Computed values

formula & space group & system & functional & remark & isotropic ¹³C hyperfine coupling a [MHz] & axial ¹³C hyperfine coupling b (A∥ = a + 2b) [MHz] \\
\hline
C & Fd-3m & W on C's site, charge -1, spin 1/2, about D2d symmetry, nucleus: C with 4 C at 1.50 to 1.56 Å, 2.58 Å from the atom with the most spin, mean of 4 alike & r2SCAN on HSE06 geometries & in a test radical the isotropic part was over 25% off the all-electron value & 60.6 & 2.37 \\